## MgBe3O4 (space group Cm)
r²SCAN results
shear modulus (Hill average): 90.82 GPa
Young's modulus (Hill average): 234.2 GPa
highest zone-centre vibration of the computed cell: 879.8 cm⁻¹
energy of mixing from BeO and MgO in the P63mc structure: 138.1 meV/atom
Poisson's ratio (Hill average): 0.289
longitudinal speed of sound in a polycrystal: 10.17 km/s

## AlB2P2As (space group I-4m2)
PET-OMat-S (machine-learned potential) results
shear modulus (Hill average): 83.02 GPa
Young's modulus (Hill average): 201.5 GPa
elastic constant C11: 229.6 GPa
elastic constant C12: 35.91 GPa
elastic constant C13: 73.01 GPa
elastic constant C33: 236.8 GPa

## Ag1 Pt1 Ti1 (space group I4mm)
PET-OMat-S (machine-learned potential) results
shear modulus (Hill average): 54.21 GPa
Young's modulus (Hill average): 144.0 GPa
elastic constant C11: 188.9 GPa
elastic constant C12: 156.2 GPa
elastic constant C13: 94.08 GPa
elastic constant C33: 198.5 GPa

## Ge2 Mg1 O5 (space group Cmcm)
GGA-PBEsol results
shear modulus (Hill average): 77.55 GPa
Young's modulus (Hill average): 202.3 GPa
Poisson's ratio (Hill average): 0.304
longitudinal speed of sound in a polycrystal: 7.552 km/s
transverse speed of sound in a polycrystal: 4.004 km/s

## RbCl (space group R3m)
GGA-PBEsol results
shear modulus (Hill average): 7.72 GPa
Young's modulus (Hill average): 20.02 GPa
energy relative to the rocksalt structure: 23.60 meV/atom
Poisson's ratio (Hill average): 0.296
longitudinal speed of sound in a polycrystal: 3.047 km/s
measured: RbCl (Fm-3m): Young's modulus 19 GPa (polycrystal, 298 K), longitudinal speed of sound 3.08 km/s (298 K); RbCl (NaCl structure, Fm-3m): Poisson's ratio 0.298 (polycrystal, 298 K, Voigt-Reuss-Hill average of single-crystal constants, from single-crystal elastic constants); RbCl (rock salt, Fm-3m): shear modulus 7.63 GPa (295 K, Hill average from single-crystal stiffnesses, ultrasonic pulse)

## Br5 Fr2 I1 Rb4 (space group C2/m)
GGA-PBEsol results
shear modulus (Hill average): 5.98 GPa
Young's modulus (Hill average): 15.48 GPa
highest zone-centre vibration of the computed cell: 103.4 cm⁻¹
energy of mixing from FrRb2Br3 and FrRb2I3 in the P-3m1 structure: 3.073 meV/atom
Poisson's ratio (Hill average): 0.294
longitudinal speed of sound in a polycrystal: 2.239 km/s

## Br4 Cs3 Fr1 (space group Cmmm)
PET-MAD-S 1.6 (machine-learned potential) results
shear modulus (Hill average): 4.62 GPa
Young's modulus (Hill average): 11.97 GPa
Poisson's ratio (Hill average): 0.296
longitudinal speed of sound in a polycrystal: 2.018 km/s
transverse speed of sound in a polycrystal: 1.087 km/s
elastic Debye temperature: 98.08 K

## Ge1 In2 S1 (space group I-42d)
GGA-PBEsol results
shear modulus (Hill average): 20.91 GPa
Young's modulus (Hill average): 55.06 GPa
elastic constant C11: 64.90 GPa
elastic constant C12: 42.92 GPa
elastic constant C13: 40.71 GPa
elastic constant C33: 71.48 GPa